crystal & symmetry & method & result \\
\hline
TiCu$_2$Zn & P4/mmm, No. 123 & r²SCAN & magnetization 0.21 T; spin polarization ratio at the Fermi level 22 % \\
Rb$_2$Ce$_2$MgS$_6$ & C2/m, No. 12 & r2SCAN+rVV10 & nearest-neighbour bond length d(Mg–S) 2.65 Å; nearest-neighbour bond length d(Ce–S) 2.72 Å; nearest-neighbour bond length d(Rb–S) 3.32 Å \\
CsKNa2Te2 & P4mm & r²SCAN & r2SCAN band gap without spin-orbit coupling 2.53 eV \\
RbMnSe$_2$ & I-4m2, No. 119 & r2SCAN+rVV10 & perceptual lightness L* 36; a* value -1; b* value -19; CIELAB chroma C* 19 \\
Tl$_6$MoO$_{12}$ & R-3, No. 148 & r2SCAN + spin-orbit coupling & spin-splitting energy ΔE (VB) 0.00 meV; valence-band spin-splitting constant 0.00 eV Å; spin-splitting energy ΔE (CB) 0.00 meV; conduction-band spin-splitting coefficient α 0.00 eV Å \\
Ra$_3$Si$_6$O$_{12}$N$_2$ & P-3, No. 147 & r²SCAN & hole effective mass in the ab plane 3.6 m₀; hole mass parallel to the c-axis 1.9 m₀ \\
Bi$_2$HgPuO$_8$ & Cmmm, No. 65 & r²SCAN & volume 15.2 Å3/atom \\
LaAu$_2$Ga$_2$ & P4/nmm, No. 129 & r²SCAN & volume-specific absorption cross-section σ$_{abs}$/V of a small sphere in H₂O (400–700 nm) 23 μm²/μm³; volume-specific absorption cross-section σ$_{abs}$/V of a small sphere in H₂O (700–1350 nm) 5.6 μm²/μm³ \\